HSE06 on r2SCAN geometries gives an O atom (bonded to 1 In, 1 Ga and 1 Zn; 2.96 Å from the defect) at interstitial H (charge -1; as a hydroxyl; nearest metals Zn at 2.1 Å, Ga at 2.4 Å, In at 2.5 Å, Zn at 2.6 Å and Zn at 2.7 Å) in amorphous InGaZnO4 (remark: such values missed their lab check; a learned potential made the glass; metals trap two of the electrons, and in HSE06 such forms are almost never as stable as charge +1; includes a lasting rearrangement of the glass) a ¹⁷O quadrupolar coupling constant C_Q of 6.18 MHz.